initially unpassivated molybdenum (110) surface with bromine adsorbed to an areal density of 14.3 atoms/nm², lateral cell area of 0.84 nm² by r2SCAN+rVV10 (remark: a rebuilt layer, which a real surface needn't reach; from a provisional projection) => mean Br-Mo ICOHP for added Br bonded to 1 Mo -3.78 eV, ICOBI-derived mean bond order of Br–Mo bonds formed by added Br having 1 Mo in the first coordination shell 0.81